{"formula": "C2H6Cl5TaTe", "sg": "Cmc21", "xc": "r2SCAN+D3(BJ)", "remark": "doubtful", "conduction-band effective mass [m_e]": 5.14}
{"formula": "HPSe5Zn2", "sg": "P-1", "xc": "r²SCAN", "remark": "doubtful", "conduction-band effective mass [m_e]": 1.22}
{"formula": "LiCdInSe3", "sg": "Cm", "case": "+2% biaxial strain in the (010) plane", "xc": "HSE06", "conduction-band effective mass [m_e]": 0.18}
{"formula": "SbIn3Te6", "sg": "P21/m", "xc": "PBEsol", "conduction-band effective mass [m_e]": 0.19}
{"formula": "In2N5Sc2Y", "sg": "R3m", "case": "+2.25% uniaxial strain along [0001]", "xc": "r²SCAN", "conduction-band effective mass [m_e]": 0.56}
{"formula": "GaI4Na3", "sg": "I4/mmm", "xc": "PBEsol", "conduction-band effective mass [m_e]": 0.28}
{"formula": "C4F4S3", "sg": "P-1", "xc": "HSE06+D3(BJ)", "remark": "doubtful", "conduction-band effective mass [m_e]": 3.05}
{"formula": "C7H5NO5", "sg": "P-1", "case": "+1.6% biaxial strain in the (100) plane, other dimensions held", "xc": "rVV10", "remark": "doubtful", "conduction-band effective mass [m_e]": 3.68}